{"formula": "CuYSe2", "sg": "P3m1, trigonal", "xc": "DFT-r2SCAN", "average volume per atom [A^3/atom]": 23.1}
{"formula": "huntite-type YGa3(BO3)4", "sg": "R32", "xc": "DFT-r2SCAN", "average volume per atom [A^3/atom]": 9.6}
{"formula": "ordered Na0.5Li0.5S", "sg": "P63/mmc, hexagonal", "xc": "DFT-r2SCAN", "average volume per atom [A^3/atom]": 19.4}
{"formula": "NaAlSi2P4", "sg": "I-4", "xc": "DFT-r2SCAN", "average volume per atom [A^3/atom]": 20.6}
{"formula": "NaLiZnBr4", "sg": "Pna21", "xc": "r²SCAN+rVV10", "average volume per atom [A^3/atom]": 29.0}
{"formula": "CuNaTe2", "sg": "P4/nmm, tetragonal", "xc": "r²SCAN+rVV10", "average volume per atom [A^3/atom]": 25.1}
{"formula": "Y4Ge2Sb", "sg": "I-42d, tetragonal", "xc": "DFT-r2SCAN", "average volume per atom [A^3/atom]": 25.9}
{"formula": "In3ScBr6", "sg": "R-3, rhombohedral", "xc": "vdW-DF-cx", "average volume per atom [A^3/atom]": 33.5}